| formula | symmetry | system | method | remark | result | measured |
|---|---|---|---|---|---|---|
| BaO6SbTa(11-20) surface | P312 | 8.1 Å thick film | DFT-PBEsol | - | mean NN distance 2.006 angstrom; slab thickness between the outermost nuclei 7.525 angstrom; separation of the closest pair of atoms 1.789 angstrom | - |
| As3BrCl2Zn6(10-10) surface | P31m | 18.5 Å thick film | DFT (r2SCAN) | - | ionization energy 4.8 eV | - |
| B6As | R-3m | (10-11) surface, 9.7 Å film | hybrid DFT (HSE06) | doubtful: the step to a band edge, which was taken from another method's bands, may not hold here | ionization energy 5.7 eV | - |
| PbF2 (lead fluoride) | P41212 | (001) surface plane, 6.0 Å thick film | r²SCAN+D3(BJ) | - | ionization energy 6.3 eV | - |
| HfNiSi2V(100) surface | I-4m2 | 3.7 Å thick film | DFT-PBEsol | - | mean NN distance 2.396 angstrom; slab thickness between the outermost nuclei 3.200 angstrom; separation of the closest pair of atoms 2.271 angstrom | - |
| BaTaO3 | Pm-3m | - | DFT-PBE | - | DOS near EF (about ±0.4 eV) 0.227 states/eV per atom | - |
| BN | - | Si substituting for B in a sheet, 11.1% Si | DFT (LDA) | - | EA 3.3 eV | - |
| InN2Sc | P3m1 | - | DFT (LDA) | doubtful | hole effective mass (harmonic mean over directions) 0.659 m0 | - |
| Ga3N2P | P3m1 | neutral point defect Ga_N (site 3 of 4), supercell of 36 atoms | DFT (r2SCAN) | doubtful | DOS near EF (about ±0.4 eV) 0.187 states/eV per atom | - |
| YSc | P-6m2 | - | DFT-PBE | - | DOS near EF (about ±0.2 eV) 1.955 states/eV per atom; average Fermi velocity 2.363 10⁵ m/s | - |
| Hf2CN | C2/m | - | DFT (LDA) | - | calculated bandgap 0.0 eV | - |
| Al10As4PSb5 | P1 | - | DFT (r2SCAN) | doubtful: it includes the strain energy of another functional's geometry | formation energy referenced to the Imm2 phases of Al5P3As2 and Al5Sb3As2 12.64 meV atom⁻¹ | - |
| B2CoNi(010) surface | Amm2 | 4.4 Å thick film | DFT-PBE | - | mean NN distance 1.929 angstrom; slab thickness between the outermost nuclei 2.847 angstrom; separation of the closest pair of atoms 1.767 angstrom | - |
| AuCuSn8(010) surface | C222 | 11.6 Å thick film | DFT-PBEsol | doubtful | DOS near EF (about ±0.2 eV) 0.498 states/eV per atom | - |
| thortveitite (scandium disilicate) | C2/m | (110) surface plane, 15.2 Å thick film | DFT-PBE | - | calculated direct band gap 4.211 eV | - |
| MnP-type iridium monosilicide | - | - | rSCAN | doubtful: it includes the strain energy of another functional's geometry | ΔEf -0.7 eV/atom | formation enthalpy = -133.89 kJ/mol |